Simulation summary

compound, space group, case, method, remark, result, measured
B20 ReSi, -, -, r²SCAN, -, calculated band gap Eg 0.00 eV, "band gap = 0 eV (FeSi type, a metal, no gap)"
PrO(NO3), Aem2, -, r2SCAN+D4, -, compression modulus 46 GPa, -
collinsite (Ca2Mg(PO4)2·2H2O), -, -, an estimate of Ce³⁺'s light (r2SCAN+U ΔSCF and a learned potential's force constants), -, estimated Stokes shift for trivalent cerium 0.27 eV; estimated bandwidth of each component of the Ce³⁺ emission doublet at room temperature 212 meV, -
ZnInAsSe, R3m, H_i, "the study of a defect (r2SCAN+rVV10, against HSE06's band edges)", -, "formation energy of the defect with the Fermi level at mid-gap, under growth conditions that favour it 1.84 eV", -
MgZrN2, I4_1/amd, -, a search for surface states (r2SCAN), may differ on a face or cut of like energy, calculated surface electronic gap from a semilocal exchange-correlation functional 0.67 eV, -
W(N3)6, P-3, Rh_i, "the study of a defect (r2SCAN+rVV10, against HSE06's band edges)", -, "formation energy of the defect with the Fermi level at mid-gap, under growth conditions that favour it 0.26 eV; midgap interstitial formation energy E_form relative to the elemental phase 0.26 eV", -
Fe3CoGa, Cm, -, r2SCAN+rVV10, -, calculated band gap Eg 0.00 eV, -
K2LiGaAs2, Ibam, -, r2SCAN+rVV10, -, mass density 3.44 g/cm³; E_hull (compound itself excluded from the hull) 11 meV per atom; cohesive energy 2.82 eV/atom, -
MnWO4, P2/c, -, HSE06, -, calculated direct band gap 3.14 eV; calculated fundamental gap including spin–orbit effects 3.04 eV, -
W2AlB2, P4/mbm, -, r²SCAN, -, G 174 GPa; modulus of elasticity in tension 439 GPa, -
NaTmMo2O8, P4/nnc, -, r²SCAN, 4f moments left out, net magnetization 0.00 Bohr magnetons per atom, -
BiInO4, Cmmm, -, HSE06, -, calculated band gap Eg 0.73 eV, -